Simulation summary

F-43m phase of BAs with S-for-As substitution at 3.12% of the As positions (doping level 1.1×10²¹ cm⁻³), without spin-orbit coupling, periodic arrangement of neutral dopant atoms, undoped bulk r2SCAN cell dimensions
functional: TASK on r²SCAN geometries
remark: the same calculation in HSE06 missed its lab check
E_F − E_V: 1.838 eV
electron optical effective mass: 0.372 m_e
unscreened plasma energy ħω_p: 2.06 eV

RhSi (space group Pnma), dissolved Mo, rich limits set by the pure elements or spontaneous vacancies, ignoring other compounds
functional: r²SCAN
remark: this method missed its lab check; this route is in doubt
activation energy for Rh-vacancy-mediated diffusion at equilibrium under Rh-rich conditions, referenced to the most stable site: 5.65 eV
equilibrium E_a for Rh-vacancy-assisted diffusion from the ground-state site, Si-rich: 3.88 eV

the aqueous half-reaction [Cu(C6H5N3)2(H2O)4]²⁺ + e⁻ ⇌ [Cu(C6H5N3)2(H2O)2]⁺ + 2 H2O, ligand, in any protonation state: benzotriazole
functional: ωB97M-V/SMD//B3LYP-D4 with 12 explicit outer waters
remark: the method's mean absolute error on like measurements is 0.19 V
standard potential E° vs. SHE: 0.27 V

silanol-terminated SiO2 (α-cristobalite, (101) face) with 4.9 single ≡Si–OH sites per nm², N atom (in C9H23HfN2O; bonded to 2 C and Hf; one of 2 alike) of the adsorbed product of the step O-Hf(NEtMe)3* + iPrOH → O-Hf(NEtMe)2(OiPr)* + HNEtMe (earlier: Hf(NEtMe)4 binds at O-H and loses NEtMe as HNEtMe), adsorbate coverage of 0.61 per nm²
functional: HSE06 ΔSCF on r²SCAN+rVV10 geometries
remark: not checked against measurements; the product may have lower forms
N 1s core-electron binding energy (CEBE) relative to that of N with 2 C and one Hf as bonded neighbors in the free TEMAH molecule: -0.11 eV

regular Ga-O bond near the interface of amorphous SiO2 on β-Ga2O3(-201), 0.0 Å into the β-Ga2O3 from interface 1, total charge 0, reaction: Ga-O + HCl → Ga-Cl + H-O
functional: r²SCAN + harmonic transition-state theory
remark: one path at one site in one model; the bonds that change differ from those named; only H's modes are counted; no tunnelling; not checked against measurements
deuterium kinetic isotope effect (k_H/k_D) on the forward rate constant at 125 °C: 2.7
deuterium kinetic isotope effect (k_H/k_D) on the forward rate constant at 400 °C: 2.0
kinetic isotope effect on the reverse rate constant, k_H/k_D, at 125 °C: 4.7
kinetic isotope effect on the reverse rate constant, k_H/k_D, at 400 °C: 2.6

B1 PbS, interstitial As atom
functional: HSE06
remark: the guest may have taken a host atom's site
nearest-neighbour distance d_NN of As (neighbour: S), charge +3: 2.22 Å

the aqueous cleavage of the Si-N bond of Si(NH2)2F-NHSiH3 (a cluster model of silicon nitride) by H2PO4⁻, 3 further explicit waters, etchant at 1 mol/L, associative path
functional: B3LYP-D4/C-PCM
remark: this method missed its lab check; probably overstates the barrier, as another protonated group would leave first; rough, as its top isn't a saddle; B3LYP-D4 and ωB97M-V disagree, so the saddle may be misplaced; ωB97M-V's Si-N barriers are far below those from measured etch rates
G(top) − G(bottom) at 25 °C for the two points that set the ωB97M-V barrier: 34.8 kJ mol⁻¹

adsorbate-free GaP(110), etch step CF4(g) → CF3 (near the surface, with no covalent bond to it) + F (on 1 Ga) (CF4 breaking its C-F bond), in-plane supercell area: 1.25 nm2
functional: RPBE//r²SCAN+rVV10
remark: not checked against measurements; a spin crossing wasn't calculated
intrinsic barrier from the adsorbed state: 1.97 eV
transition state energy with respect to the separated reactants: 2.14 eV
overall activation energy, taken as the largest climb from any state to a later one: 2.15 eV

H-terminated Ge(001)-(2×1), reaction GeH3SiH3(g) + H* → GeH3* + SiH4(g) (exchange with a surface group; the two bonds swap partners) at a surface Sn atom next to Ge, 2.56 nm² simulation cell
functional: rev-vdW-DF2//r²SCAN+rVV10
remark: not checked against measurements; the path's product lies well above the lowest
E_a,rev (from adsorbed products): 0.90 eV

cubic Y2O3, Ca–Hf defect pair (Ca_{Y}–Hf_{Y}), charge -1, spin 1/2, on the Y site with 6 O at a mean 2.28 Å and the Y site with 6 O at a mean 2.28 Å, about C1 symmetry, nucleus: Hf with 6 O at 2.06 to 2.20 Å, part of the defect, 3.53 Å from the atom with the most spin
functional: PBEsol on HSE06 geometries
remark: hardly checked against measurements for such a metal; the isotropic part lacks core polarization
¹⁷⁷Hf isotropic hyperfine parameter a_iso: 15.6 MHz
¹⁷⁷Hf anisotropic hyperfine parameter b (A∥ = a + 2b): 0.13 MHz

amorphous In-Ga oxide (In:Ga = 2:1), O atom (bonded to 2 In and 2 Ga at 1.89 to 2.28 Å), defect-free, quenched sample 3
functional: r²SCAN with semicore states
remark: such values missed their lab check; a learned potential made the glass; the sign means little, as η is near 1
¹⁷O C_Q: -2.61 MHz

the Σ5 (210)[001] symmetric tilt grain boundary in CsCl-type NiAl, pulled along its normal at 0 K with the lateral lattice held, 88-site bicrystal 5.7 Å across at its narrowest with boundaries 14 Å apart, 450 eV cutoff, strain counted from the clean bicrystal's length, tension positive
functional: PBEsol
normal stress σ at a strain of 14.25%: 20.2 GPa

elementary step SiH4* → SiH3* + H* on the Si termination of TaSi2(10-12) at 6.5 nm⁻² I precoverage, periodic surface cell of 1.53 square nanometres
functional: RPBE//rev-vdW-DF2
remark: the surface itself rearranges; the layer rearranges into a higher form than its reference, and a lower one may exist; an adsorbed state may be short-lived; the barrier may be far too high, as the path may not begin at the reactant's lowest pose; the search may have missed a lower arrangement of the layer; getting through the layer probably has a higher barrier
reverse E_a relative to isolated adsorbed products: 0.47 eV

AlN, Ge–Si defect pair (Ge_{Al}–Si_{Al}), charge -1, spin 1/2, about Cs symmetry, nucleus: Ge with 2 N at 2.03 Å, part of the defect and with the most spin
functional: PBEsol on HSE06 geometries
remark: this charge is never the stable one; the isotropic part lacks core polarization
a_iso(⁷³Ge): 19.2 MHz
⁷³Ge axial hyperfine parameter b (defined by A∥ = a + 2b): -25.3 MHz

Co(CH2CHCH2)(CO)3* → Co(CH2CHCH)(CO)3* + H* step on CoSi2(111) with Si termination and 8.1 H per nm² preadsorbed, periodic surface cell of 1.49 square nanometres
functional: harmonic transition-state theory on optB88-vdW//rev-vdW-DF2
remark: the same calculation in rev-vdW-DF2 missed its lab check on clean surfaces' barriers; the layer has a lower arrangement that the search missed; the barrier may be far too high, as the path may not begin at the reactant's lowest pose; any barrier to entering the layer is left out; may be too fast, as any rise to the separated fragments isn't counted
log10 of the reactive sticking coefficient at 300 °C, neglecting site blocking by the layer: -1.7

amorphous oxide of In and Zn in the atomic ratio 1:1, In atom (bonded to 5 O; 3.34 Å from the defect) at an O vacancy (charge +2; the missing O was bonded to 3 In and 1 Zn; nearest metals Zn at 1.8 Å, In at 2.5 Å, In at 2.7 Å, In at 2.7 Å and Zn at 3.0 Å)
functional: r²SCAN
remark: not checked against measurements; a learned potential made the glass; includes a lasting rearrangement of the glass; without the cell's charged background, about 0.2 eV higher per unit of positive charge; with the core hole its sign may differ
In 1s binding energy shift without final-state effects, relative to the In average in the defect-free film: -0.54 eV
In 1s binding energy shift without final-state effects, relative to the same atom in the absence of the defect: -0.41 eV

H2O2/F⁻ oxidation of the Si-Si bond in the silicon cluster model SiH2(OH)-SiH3, in water, 3 additional explicit water molecules, 1 M preassociated etchant, stepwise oxidation
functional: r²SCAN-D4/SMD//B3LYP-D4
remark: this method missed its lab check; the change with temperature is unreliable
log10 k (Eyring, per bond, k in s⁻¹, 80 °C, 1 M preassociated etchant): 4.1

β-Si3N4(0001) with surface group densities of 6.0 nm⁻² for NH2 and 6.0 nm⁻² for NH, etch step (*N)HfF3 + HF(g) + H2O(g) → *NH + HfF4(g) + H2O(g) (HF breaking the last Hf-N back bond, with H2O as the proton's relay; once the site has reacted with 2 HF; Hf in place of the reacting Si atom; the site also has a dative bond to *NH2), lateral cell size: 1.50 nm²
functional: transition-state theory on r²SCAN+rVV10
remark: this method missed its lab check on barriers; a higher saddle may lie on the way; the products lie above the transition state
log10(k/s⁻¹) for barrier crossing from the adsorbed state at 25 °C: -5.6
log10(k/s⁻¹) for barrier crossing from the adsorbed state at 250 °C: 2.0
log10(k/s⁻¹) for barrier crossing from the adsorbed state at 600 °C: 5.9

polar orthorhombic (Pca21) ZrO2 with Ga on 6.25% of the cation sites and compensating vacancies on 1.56% of the O sites, film constrained in plane to the (111) net of the polar phase, biaxially strained by +1%, own lowest-energy orientation, alloy modeled by one Zr30Ga2O63 SQS
functional: PBEsol
remark: not checked against measurements
shortest lattice parameter of the pseudocubic cell: 5.053 Å
middle pseudocubic lattice parameter: 5.075 Å
largest of the three pseudocubic cell lengths: 5.274 Å

m-ZrO2, Fe atom occupying a Zr lattice site, net spin moment: 4 μB for charge 0, 5 μB for charge -1
functional: r²SCAN
remark: the spin is unsure
ΔQ in the one-dimensional configuration coordinate diagram (0/-1): 2.42 amu^½ Å
max. atomic displacement, 0/-1: 0.20 Å

bare Pnma-NiSi(010) (shortest cell edge along b), C atom (bonded to 3 H and N; one of 6 alike) of intact adsorbed HfCp(NMe2)3, adsorbate coverage of 0.44 per nm²
functional: PBEsol ΔSCF on r²SCAN+rVV10 geometries
remark: its lab check passed, but had no case like this; the thin slab distorts; the surface is metastable, as it has a lower form
C 1s binding energy (referenced to the Fermi level, calibrated to one measured line): 285.73 eV

TiN(100) with each replaced N exchanged for 2 O, 8.4 per nm², starting from the bare surface, recoil ejection of TiO from the surface, outward normal recoil on the TiO moiety as a whole, bridging ligands shared with neighbours included, surface coordination 3 Ti-O/1 O-Ti, Ti 0.61 Å down from the highest atom, 0.71 nm² surface cell, 0 K
functional: r²SCAN molecular dynamics
remark: not checked against measurements
outward translational energy of desorbed TiO (estimated, 13.89 eV recoil): 0.31 eV
outward translational energy of desorbed TiO (estimated, 15.78 eV recoil): 2.53 eV
outward translational energy of desorbed TiO (estimated, 18.9 eV recoil): 6.05 eV

4H-SiC (space group P63mc, No. 186), vanadium atom occupying a Si lattice site next to an interstitial H atom, ground-state structure at each charge state q
functional: DD-r²SCAN
remark: not checked against measurements
lowest principal value of the defect elastic dipole, q = +1, Fermi energy at the valence-band maximum (expansion positive): 4.2 eV
intermediate principal value of the force dipole tensor (elastic dipole, positive for dilation of the crystal) in the +1 charge state, E_F at the valence band top: 13.5 eV
maximum eigenvalue of the elastic dipole tensor P_ij for q = +1 and E_F = E_VBM (positive = expansive): 14.2 eV

o-Hf0.5Zr0.5O2 (Pca2₁, polar) with 3.12% of O sites vacant and uncompensated, (111)-oriented film at 0% epitaxial strain, biaxial, one Hf16Zr16O62 special quasirandom structure, uniform switching in which polar layers become spacers and vice versa
functional: PBEsol
remark: the same calculation in r2SCAN+rVV10 missed its lab check; real films switch at far lower fields
ideal coercive field from the steepest point of the switching energy profile, forward: 14.9 MV/cm
homogeneous-switching coercive field from the path's steepest slope, backward: 11.3 MV/cm